Simulation summary

rev-vdW-DF2 run on MoO2Cl* → MoO2* + Cl* on the Si-terminated tetragonal MoSi2(112) surface (remark: this method missed its lab check; the surface itself rearranges) finished: activation barrier from the adsorbed reactant = 0.35 eV
optB88-vdW//rev-vdW-DF2 run on SiH2F* → SiHF* + H* on the Si-terminated NbSi2(10-12) surface (remark: the same calculation in rev-vdW-DF2 missed its lab check; further bonds break past the saddle) finished: activation barrier from the adsorbed reactant = 0.32 eV
RPBE//rev-vdW-DF2 run on reaction Co(Cp)* → Co(cyclo[CCHCHCHCH])* + H* on Al/Co-terminated CoAl(110) (remark: may include the slab's own magnetism) finished: activation barrier from the adsorbed reactant = 1.37 eV
RPBE//rev-vdW-DF2 run on elementary step *SiN(CH3)2 → *N(CH3)2 + *Si on the Ni/Si-terminated (111) facet of NiSi finished: activation barrier from the adsorbed reactant = 0.34 eV